| formula | space group | functional | result |
|---|---|---|---|
| CdZn₂S₂Te | Imm2 | DFT-PBEsol | arithmetic mean of the Voigt and Reuss shear moduli 24.35 GPa; E_VRH 64.53 GPa; Voigt-Reuss-Hill Poisson ratio ν_VRH 0.325 |
| Ba2CaAl2P4 | C2/m | PET-MAD-S 1.6+D3(BJ) (machine-learned potential) | arithmetic mean of the Voigt and Reuss shear moduli 35.26 GPa; E_VRH 86.21 GPa; Voigt-Reuss-Hill Poisson ratio ν_VRH 0.223 |
| intermetallic Mn₂Al₃Cd₉ | C2 | PET-OMat-S (machine-learned potential) | arithmetic mean of the Voigt and Reuss shear moduli 21.84 GPa; E_VRH 59.20 GPa; highest Γ-point phonon frequency of the simulation cell 324.7 cm-1; mixing enthalpy with respect to Cmcm MnAl₆ and Cmcm MnCd₆ 107.9 meV/atom; Voigt-Reuss-Hill Poisson ratio ν_VRH 0.355; polycrystalline longitudinal sound velocity 3.661 km s⁻¹ |
| Mg₅ZnGeO₈ | Immm | rigid-ion Morse (force field) | arithmetic mean of the Voigt and Reuss shear moduli 87.08 GPa; E_VRH 218.7 GPa; highest Γ-point phonon frequency of the simulation cell 807.6 cm-1; mixing enthalpy with respect to Fm3̄m Mg₆GeO₈ and Fm3̄m Zn₆GeO₈ 0.716 meV/atom; Voigt-Reuss-Hill Poisson ratio ν_VRH 0.256; polycrystalline longitudinal sound velocity 7.895 km s⁻¹ |